At the transition-state theory on r2SCAN+rVV10 level, the reaction O-[C3H9Si]* + WCl5 → O-WCl4* + [C3H9Si]Cl at a full inhibitor layer of (dimethylamino)trimethylsilane (bound by SiMe3(NMe2) + H* → SiC3H9* + C2H7N; 2.8 per nm²) on a-SiO2 (4.1 OH/nm²) (1.45 nm² surface unit cell, gas-phase pressure of 10 Pa) (remark: not checked against measurements; one patch of a glass that a learned potential made; the slab has a lower form; with estimated vibrations) shows a base-10 logarithm of the per-site net rate in s⁻¹ at 250 °C, assuming no competing reactions of -14.2, a base-10 logarithm of the per-site net rate in s⁻¹ at 400 °C, assuming no competing reactions of -11.1 and a base-10 logarithm of the per-site net rate in s⁻¹ at 550 °C, assuming no competing reactions of -9.1.